[GGA-PBEsol] ZnSiSbP (I212121, #24): volume = 22.6 Å3/atom